Q: What does PBEsol give for the (0001) surface plane of Co₃La₃Sb (P6₃/m, no. 176) (slab thickness = 4.2 Å)?
A: The surface energy per unit area is 0.96 J/m^2.

Task: estimate the PET-OMat-S (machine-learned potential) result for the (112̄0) surface plane of InScS₂ (P6₃/mmc, no. 194) (slab thickness = 7.3 Å).
Answer: surface energy per unit area 0.48 J/m^2

Task: estimate the PET-OMAD-S (machine-learned potential) result for the (101̄1) surface plane of Sn₄AuPd₂ (R3̄m, no. 166) (slab thickness = 11.2 Å).
Answer: surface energy per unit area 0.71 J/m^2

Task: estimate the HSE06 result for the (11-20) surface of RaCa2Sb2 (P-3m1) (10.3 Å film).
Answer: surface energy per unit area 0.59 J/m^2

Task: estimate the HSE06 result for the (100) surface plane of NiPt₈ (I4/mmm, no. 139) (slab thickness = 16.5 Å) (remark: doubtful: it includes the strain energy of another functional's geometry).
Answer: surface energy per unit area 1.79 J/m^2

Task: estimate the SCAN result for the (010) surface plane of Al₄InAs₃Sb₂ (Cm, no. 8) (slab thickness = 8.4 Å) (remark: doubtful: it includes the strain energy of another functional's geometry).
Answer: surface energy per unit area 0.67 J/m^2

Q: What does HSE06 give for the (100) surface plane of PbCa₄Te₅ (I4/mmm, no. 139) (slab thickness = 9.0 Å)?
A: The surface energy per unit area is 0.53 J/m^2.

Task: estimate the PBEsol result for the (110) surface plane of Au₅YLa₄ (P4/mmm, no. 123) (slab thickness = 7.8 Å).
Answer: surface energy per unit area 0.91 J/m^2

Q: What does optPBE-vdW give for the (0001) surface plane of CmCl₃ (P6₃/m, no. 176) (slab thickness = 4.1 Å) (remark: doubtful: it includes the strain energy of another functional's geometry)?
A: The surface energy per unit area is 0.17 J/m^2.

Q: What does PET-OMat-S (machine-learned potential) give for the (101) surface plane of Al₅Co₄V (P4/mmm, no. 123) (slab thickness = 8.3 Å)?
A: The surface energy per unit area is 2.53 J/m^2.

Task: estimate the PET-OMat-S (machine-learned potential) result for the (112̄0) surface plane of HfScN₂ (R3̄m, no. 166) (slab thickness = 7.9 Å).
Answer: surface energy per unit area 2.55 J/m^2

Task: estimate the PET-MAD-S 1.6 (machine-learned potential) result for the (110) surface of TiRu2Si (Fm-3m) (6.3 Å film).
Answer: surface energy per unit area 2.77 J/m^2

Q: What does r2SCAN give for the (101̄0) surface plane of Mn₂Ge (P6₃/mmc, no. 194) (slab thickness = 7.1 Å) (remark: doubtful: it includes the strain energy of another functional's geometry)?
A: The surface energy per unit area is 1.28 J/m^2.

Task: estimate the LDA result for the (100) surface of CaCo2Si2N (I4/mmm) (7.4 Å film) (remark: doubtful: it includes the strain energy of another functional's geometry).
Answer: surface energy per unit area 2.13 J/m^2

Q: What does HSE12 give for the (112̄0) surface plane of Sn₆CuAu₃Ni₂ (P3̄1m, no. 162) (slab thickness = 10.7 Å) (remark: doubtful: it includes the strain energy of another functional's geometry)?
A: The surface energy per unit area is 0.92 J/m^2.

Task: estimate the vdW-DF3-opt1 result for the (112̄0) surface plane of Pb₃ZnCa₅ (P6₃/mcm, no. 193) (slab thickness = 9.4 Å) (remark: doubtful: it includes the strain energy of another functional's geometry).
Answer: surface energy per unit area 0.92 J/m^2

Task: estimate the HSE06 result for the (110) surface of MnFeNiGa (F-43m) (4.0 Å film) (remark: doubtful: it includes the strain energy of another functional's geometry).
Answer: surface energy per unit area 0.78 J/m^2

Task: estimate the PBEsol result for the (001) surface of Ru2Si (C2/m) (21.7 Å film).
Answer: surface energy per unit area 2.82 J/m^2

Q: What does PET-OMat-S (machine-learned potential) give for the (100) surface plane of InAu₄ (I4/m, no. 87) (slab thickness = 6.6 Å)?
A: The surface energy per unit area is 0.71 J/m^2.

Task: estimate the r2SCAN result for the (110) surface plane of CoMnVSi (F4̄3m, no. 216) (slab thickness = 7.9 Å) (remark: doubtful: it includes the strain energy of another functional's geometry).
Answer: surface energy per unit area 2.53 J/m^2

Q: What does HSE12s give for the (010) surface of SrCa3Zn (Cm) (4.1 Å film) (remark: doubtful: it includes the strain energy of another functional's geometry)?
A: The surface energy per unit area is 0.48 J/m^2.

Task: estimate the MS-PBEl result for the (110) surface plane of cubic BiRb₃ (slab thickness = 6.3 Å) (remark: doubtful: it includes the strain energy of another functional's geometry).
Answer: surface energy per unit area 0.13 J/m^2

Q: What does HSE06 give for the (101̄0) surface plane of Bi₂AsTe (R3̄m, no. 166) (slab thickness = 5.2 Å) (remark: doubtful: it includes the strain energy of another functional's geometry)?
A: The surface energy per unit area is 0.18 J/m^2.

Task: estimate the PET-OMat-S (machine-learned potential) result for the (100) surface plane of Ag₂Mg₅Ca (Immm, no. 71) (slab thickness = 7.2 Å).
Answer: surface energy per unit area 0.67 J/m^2

Q: What does WC give for the (010) surface plane of BiAuBaSe₃ (P2₁/m, no. 11) (slab thickness = 6.4 Å) (remark: doubtful: it includes the strain energy of another functional's geometry)?
A: The surface energy per unit area is 0.57 J/m^2.

Q: What does r2SCAN+SOC give for the (112̄0) surface plane of Ga₂Zn₂Ca₂Ba (R3̄m, no. 166) (slab thickness = 11.4 Å) (remark: doubtful: it includes the strain energy of another functional's geometry)?
A: The surface energy per unit area is 0.84 J/m^2.

Q: What does PBEsol give for the (100) surface plane of Cu₃Au (I4/mmm, no. 139) (slab thickness = 7.4 Å)?
A: The surface energy per unit area is 1.65 J/m^2.

Q: What does LDA give for the (11-20) surface of Ti4C3Bi (R-3m) (4.7 Å film) (remark: doubtful: it includes the strain energy of another functional's geometry)?
A: The surface energy per unit area is 2.85 J/m^2.

Q: What does MACE-MPA-0 (machine-learned potential) give for the (010) surface plane of Ni₂Si (Pmmn, no. 59) (slab thickness = 3.8 Å)?
A: The surface energy per unit area is 2.06 J/m^2.

Q: What does BLYP give for the (001) surface plane of orthorhombic antiperovskite Sr₃SiO (slab thickness = 14.1 Å) (remark: doubtful: it includes the strain energy of another functional's geometry)?
A: The surface energy per unit area is 0.40 J/m^2.

Q: What does r2SCAN give for the (100) surface of Mg3IrCu (Cmcm) (4.4 Å film)?
A: The surface energy per unit area is 1.08 J/m^2.

Q: What does EAM (force field) give for the (112̄0) surface plane of Al₄NiCo₂ (R3m, no. 160) (slab thickness = 6.8 Å)?
A: The surface energy per unit area is 2.13 J/m^2.